Within r2SCAN, a Si–C defect pair (Si<sub>Hf</sub>–C<sub>O</sub>) in orthorhombic hafnia (space group Pca2<sub>1</sub>) (charge state +1, 4-fold coordinated O site, C1 symmetry) is found to have a bond length C-O (at the defect) of 1.439 Å, a mean distance from Si to 3 O neighbours (for the defect's Si) of 1.664 Å and a net spin moment of 1 μB.
Ir(EtCp)(chd) adsorbed on Ir(111) precovered with 3.7 NH per nm² (1.61 nm² cell, chd: 1,3-cyclohexadiene) was studied in RPBE//rev-vdW-DF2 (remark: the same calculation in rev-vdW-DF2 missed its lab check on clean surfaces; the layer has a lower arrangement that the search missed; the search may have missed a lower arrangement of the layer), where its adsorption energy (negative if bound) equals 0.25 eV.
the Ge–O bond-breaking reaction in aqueous HF<sub>2</sub>⁻ etching of SiGe oxide, modeled by the Ge(OH)<sub>3</sub>-OSiH<sub>3</sub> cluster (2 additional explicit water molecules, 1 M etchant, associative mechanism) was studied in ωB97M-V/SMD//B3LYP-D4 (remark: this method missed its lab check), where its Gibbs energy of the reactant complex relative to the separated reactants (25 °C) equals 5.6 kJ/mol, its Gibbs energy of the first transition state relative to the separated reactants (Ge-F forms, 25 °C) equals 20.1 kJ/mol, its Gibbs energy of the intermediate relative to the separated reactants (adduct, 25 °C) equals 7.1 kJ/mol, its Gibbs energy of the second transition state relative to the separated reactants (Ge-O breaks and H transfer, 25 °C) equals 35.0 kJ/mol and its Gibbs energy of the product complex relative to the separated reactants (25 °C) equals -11.2 kJ/mol.
Hf on In's site in InAlP2 (space group P-4m2) was studied in DD-RSH-CAM (remark: spin-orbit coupling matters here, and is left out; less sure for a partly filled d or f shell; this method missed its lab check), where its transition level above valence band (+1/0) equals 1.84 eV and its transition level below conduction band (+1/0) equals 0.54 eV.